Within r2SCAN meta-GGA, a Ga atom (bonded to 4 O; 3.67 Å from the defect) at interstitial H (charge +1; as a hydroxyl; nearest metals Ga at 2.4 Å, Zn at 2.4 Å, In at 3.1 Å, Ga at 3.3 Å and Ga at 3.3 Å) in amorphous InGaZnO4 of low density (5.24 g/cm³) (remark: such values missed their lab check; a learned potential made the glass; the sign means little, as η is near 1) is found to have a ⁷¹Ga quadrupolar coupling constant C_Q of -12.2 MHz and an EFG asymmetry parameter η of 0.91.